tetragonal AgAl3 (P4/mmm) was studied in EAM (force field) (remark: without LO-TO splitting), where its highest-frequency Γ mode without LO–TO splitting equals 280 cm⁻¹.

Within DFT (LDA), trigonal Ti2TaMoCo8 (P3m1) is found to have an electronic density of states near the Fermi level (within about 0.4 eV) of 1.570 states/eV per atom, a spin polarisation near the Fermi level of -4.07 % and a maximum atom-resolved spin moment of 0.521 μ_B.

trigonal Ta3Ti2WN6 (P3) (+1.2% isotropic strain within the (0001) plane) was studied in rSCAN, where its calculated electronic band gap equals 0.0 eV.

orthorhombic ScInN2 (Pmm2) was studied in SCAN, where its electron band mass equals 0.29 m0.

Within DFT-PBEsol, orthorhombic Si3C2Ge (Imm2) (+0.8% axial strain in the [100] direction) is found to have an electronic density of states near the Fermi level (within about 0.2 eV) of 0.129 states/eV per atom and a tension-positive uniaxial stress of 1.500 GPa.

TiGeSiO6 (P2) (-1.2% uniaxial strain along [001]) was studied in DFT-r2SCAN, where its electron band mass equals 3.30 m0.

Within GLLB-SC, tetragonal BST 50/50 (I4mm) (+2.4% isotropic strain within the (001) plane) (remark: doubtful) is found to have a hole effective mass (harmonic mean over directions) of 1.772 m0.

Within rSCAN, orthorhombic MoNiCuAl (Pmmm) is found to have an average volume per atom of 13 Å³/atom.